r2SCAN gives MnAl (Pm-3m) (remark: doubtful: the cell is unstable against strain in DFT) a shear modulus (Hill average) of 52.85 GPa, a Young's modulus (Hill average) of 134.5 GPa, an elastic constant C11 of 117.8 GPa, an elastic constant C12 of 89.00 GPa, an elastic constant C44 of 116.0 GPa and a Poisson's ratio (Hill average) of 0.273.
r2SCAN+D3(BJ) gives Ga$_{2}$Al$_{2}$Se$_{3}$S (P3m1) (at a pressure of 4 GPa) a volume of 22 Å³/atom.
LMBJ predicts that SrSnO3 (Imma) (-2% biaxial strain in the (100) plane) has a hole mass (harmonic mean over directions) of 1.868 m_e.
PBEsol+U gives ZrCrSb (Pnma) (-0.8% axial strain in the [010] direction) a largest spin moment on one atom of 3.853 μB.
MACE-MPA-0 (machine-learned potential) gives TiAu4 (Pnma) (+0.75% biaxial strain in the (001) plane) a volume of 18 Å³/atom.
rSCAN predicts that Te3MoO12 (Pmmm) has a density of states within about 0.4 eV of the Fermi level of 0.216 states/eV per atom.
MN15-L predicts that VAu$_{3}$ (P6$_{3}$/mmc) has a net magnetic moment of 0.0 μB/atom.
SevenNet-0 (machine-learned potential) predicts that TaCu$_{5}$Au$_{4}$ (C2/m) has a volume of 15 Å³/atom.
OFR2 gives Mg$_{2}$Cu$_{3}$Ge (P6$_{3}$/mmc) a calculated band gap of 0.0 eV.
r2SCAN predicts that BaCu$_{2}$SnGe (I4mm) (+1.2% biaxial strain parallel to (001)) has a density of states within about 0.2 eV of the Fermi level of 0.391 states/eV per atom, an energy relative to the unstrained cell of 2.214 meV/atom and a mean in-plane stress, positive in tension of 1.332 GPa.
PET-OMat-S (machine-learned potential) predicts that Co$_{2}$InGe (Fm-3m) has a volume of 14 Å³/atom.
HSE06 gives Pb5Zn2Se2Te5 (R3m) a calculated band gap of 0.6 eV.
PBEsol gives Ba2Zn2In (C2/c) (remark: without LO-TO splitting) a highest zone-center phonon frequency of 130 cm-1.
r2SCAN+D3(BJ)-ATM gives Mo$_{2}$Pd$_{2}$GeSi (Pmc2$_{1}$) a density of states within about 0.4 eV of the Fermi level of 0.709 states/eV per atom.
PET-OMat-S (machine-learned potential) predicts that Fe$_{3}$Co$_{4}$Pd (Pm) ((001) biaxial strain, ε$_{∥}$ = +1.5%, ε$_{⊥}$ = 0) has an energy relative to the unstrained cell of 6.125 meV/atom and a mean in-plane stress, positive in tension of 5.324 GPa.
PBEsol predicts that Pd$_{5}$Ni (C2/m) (using the Pd$_{5}$Au cell parameters) has a mean distance to the nearest neighbour of 2.742 Å and a mean distance from the Ni site to its 12 nearest neighbours of 2.760 Å.
PET-OMAD-S (machine-learned potential) gives Zr2STe3 (P-3m1) (remark: doubtful: it includes the strain energy of another functional's geometry) a formation energy of -1.1 eV/atom.
r2SCAN gives zinc-blende BP (F-43m) a formation energy of -0.5 eV/atom. When it is measured, the formation enthalpy is -29 kcal/mol (cubic, 295 K, from violet phosphorus).
Hartree-Fock gives Cs2PbF2Br4 (I4/mmm) (on the lattice of Cs2PbF2Cl4) a calculated band gap of 7.8 eV.
PBEsol gives NaSrHgBi (F-43m) (-3% biaxial strain parallel to (001)) a volume of 28 Å³/atom.
r2SCAN gives PbBi2O6 (P-31m) a formation energy of -1.0 eV/atom.
rSCAN predicts that GaB2P3 (Imm2) has a calculated smallest direct gap of 1.019 eV.
r2SCAN predicts that K$_{2}$GeBr$_{4}$ (I4/mmm) has a formation energy of -1.5 eV/atom.
PET-OMAD-S (machine-learned potential) gives CdPb$_{4}$S$_{4}$Se (R3m) a shear modulus (Hill average) of 21.77 GPa, a Young's modulus (Hill average) of 57.79 GPa, an elastic constant C11 of 79.82 GPa, an elastic constant C12 of 40.11 GPa, an elastic constant C13 of 46.46 GPa and an elastic constant C33 of 76.97 GPa.
r2SCAN+D3(BJ) predicts that C$_{5}$H$_{3}$I$_{2}$N (Fmm2) (at a pressure of 2 GPa) has a mean electron effective mass of 0.75 m_e.
mBJ predicts that MgCdZn$_{4}$O$_{6}$ (Cm) has a calculated band gap of 2.6 eV.
WC gives PtCu3Al6 (P3m1) a density of states within about 0.2 eV of the Fermi level of 0.285 states/eV per atom.
r2SCAN gives TiNi2Pt (P4/mmm) (-1.5% biaxial strain in the (001) plane) a mean Fermi velocity of 3.043 10⁵ m/s, an energy relative to the unstrained cell of 7.056 meV/atom and a mean in-plane stress, positive in tension of -5.811 GPa.
MACE-MPA-0+D3(BJ) (machine-learned potential) gives CuAlF$_{6}$ (P-3) (-1.6% biaxial strain parallel to (0001)) a volume of 11 Å³/atom.
r2SCAN+D3(BJ) gives Bi₄SeSTe₄ (C2/m, no. 12) (C2/m ordered phase, 67% dissimilar pairs) a formation energy of -0.3 eV/atom.
EAM (force field) gives CoPd$_{7}$ (I4/mmm) an elastic constant C44 of 79.59 GPa, a Poisson's ratio (Hill average) of 0.373, a longitudinal speed of sound in a polycrystal of 4.855 km/s, a transverse speed of sound in a polycrystal of 2.183 km/s and an elastic Debye temperature of 301.7 K.
N12 gives Sr$_{2}$Ag$_{2}$PSb (P-6m2) (remark: doubtful: it includes the strain energy of another functional's geometry) a formation energy of -0.6 eV/atom.